WC-type NbN (space group P-6m2) | r2SCAN+D3(BJ)-ATM+SOC | density of electronic states g(E) within roughly 0.4 eV on either side of the Fermi level: 0.101 states/eV per atom
Fe$_{6}$Co$_{5}$Ni (space group No. 47), neutral cobalt monovacancy (site 3 of 3), 24-atom cell | GGA-PBE | density of electronic states g(E) within roughly 0.4 eV on either side of the Fermi level: 0.810 states/eV per atom | spin polarisation near the Fermi level: -61.86 % | total spin moment m$_{s}$ of the cell: 50.68 μ_B | max. atomic spin moment m$_{s}$: 2.842 μ_B
Sn2PbSi (space group Pmm2), In substituting for Pb, 25% In | PBE+D3(BJ) | density of electronic states g(E) within roughly 0.4 eV on either side of the Fermi level: 0.199 states/eV per atom
WHfS$_{4}$ (space group No. 51) | PBE+D3(BJ) | density of electronic states g(E) within roughly 0.4 eV on either side of the Fermi level: 0.491 states/eV per atom
PdNiSi$_{2}$ (space group No. 11), neutral native palladium interstitial, 32-atom cell | GGA-PBE | density of electronic states g(E) within roughly 0.4 eV on either side of the Fermi level: 0.308 states/eV per atom
TaNb3S4Se4 (space group P3m1), N substituting for S (site 1 of 4), 8.33% N | LDA (remark: doubtful) | density of electronic states g(E) within roughly 0.4 eV on either side of the Fermi level: 0.682 states/eV per atom
TiTaCN (space group No. 160), sulfur-for-nitrogen substitution, 1 in 7 | GGA-PBEsol | density of electronic states g(E) within roughly 0.4 eV on either side of the Fermi level: 0.344 states/eV per atom
Cu$_{3}$Ge (space group No. 187), neutral copper monovacancy (next to 12 Cu), 36-atom cell | r²SCAN (remark: doubtful) | density of electronic states g(E) within roughly 0.4 eV on either side of the Fermi level: 0.259 states/eV per atom
cubic Laves phase MgCu$_{2}$, neutral antisite copper on the magnesium sublattice, 24-atom cell | AM05 | density of electronic states g(E) within roughly 0.4 eV on either side of the Fermi level: 0.360 states/eV per atom
Ti$_{2}$NbN$_{3}$ (space group No. 2), neutral titanium monovacancy (site 1 of 2), 24-atom cell | r²SCAN | density of electronic states g(E) within roughly 0.4 eV on either side of the Fermi level: 0.359 states/eV per atom
Rb$_{2}$CrF$_{6}$ (space group No. 225) | PBE+U (remark: doubtful) | density of electronic states g(E) within roughly 0.4 eV on either side of the Fermi level: 0.424 states/eV per atom | spin polarisation near the Fermi level: 100 %
TaMo3S4Se4 (space group P3m1), neutral Mo-on-Se antisite (site 2 of 4), 36-atom cell | GGA-PBE | density of electronic states g(E) within roughly 0.4 eV on either side of the Fermi level: 0.320 states/eV per atom
Ni$_{4}$GeSi (space group No. 31) | GGA-PBE | density of electronic states g(E) within roughly 0.4 eV on either side of the Fermi level: 0.437 states/eV per atom
Hf3Ni2Si3 (space group Cmcm), neutral Hf interstitial, 48-atom cell | LDA | density of electronic states g(E) within roughly 0.4 eV on either side of the Fermi level: 0.485 states/eV per atom
Ga$_{2}$NP (space group No. 156) | WC | density of electronic states g(E) within roughly 0.4 eV on either side of the Fermi level: 0.078 states/eV per atom
MnCoB$_{2}$ (space group No. 26) | GGA-PBE | density of electronic states g(E) within roughly 0.4 eV on either side of the Fermi level: 0.646 states/eV per atom | spin polarisation near the Fermi level: -35.49 % | max. atomic spin moment m$_{s}$: 1.676 μ_B
RbHg$_{4}$As$_{3}$ (space group No. 123), selenium-for-arsenic substitution (1-fold site), 16.7% Se | r²SCAN | density of electronic states g(E) within roughly 0.4 eV on either side of the Fermi level: 0.305 states/eV per atom
fluorite-type ScH$_{2}$ | SCAN | density of electronic states g(E) within roughly 0.4 eV on either side of the Fermi level: 0.218 states/eV per atom
Si$_{2}$CGe (space group No. 115), neutral native carbon interstitial, 32-atom cell | GFN1-xTB (tight binding) | density of electronic states g(E) within roughly 0.4 eV on either side of the Fermi level: 0.155 states/eV per atom
Nb$_{2}$C (space group No. 164) | GGA-PBEsol | density of electronic states g(E) within roughly 0.4 eV on either side of the Fermi level: 0.514 states/eV per atom
NaScHgCd (space group No. 99) | GGA-PBEsol | density of electronic states g(E) within roughly 0.4 eV on either side of the Fermi level: 0.708 states/eV per atom
L12-ordered NiPt$_{3}$ | GGA-PBEsol | density of electronic states g(E) within roughly 0.4 eV on either side of the Fermi level: 1.451 states/eV per atom | spin polarisation near the Fermi level: -28.71 % | max. atomic spin moment m$_{s}$: 0.687 μ_B
Zr4Co7Si6 (space group Im-3m) | LDA (remark: doubtful) | density of electronic states g(E) within roughly 0.4 eV on either side of the Fermi level: 0.386 states/eV per atom
CrMnO4 (space group Cmmm) | r²SCAN | density of electronic states g(E) within roughly 0.4 eV on either side of the Fermi level: 0.235 states/eV per atom | spin polarisation near the Fermi level: -93.05 % | max. atomic spin moment m$_{s}$: 2.329 μ_B